First-principles data

GdScO2 (R-3m) / HSE06 / largest local magnetic moment (spin contribution) 6.846 μB
TaNi2Cu (I4/mmm, No. 139), at the lattice parameters of HfNi2Cu / PBEsol / magnetic moment per atom 0.0 μB/atom
TiNiP (P-6m2, No. 187) / RPA@r2SCAN / enthalpy of formation -0.9 eV atom⁻¹
NbVAu2 (P4/mmm), -1.5% biaxial strain in the (110) plane / optPBE-vdW (remark: without LO-TO splitting) / highest phonon wavenumber at q = 0 (without LO–TO splitting) 197 cm-1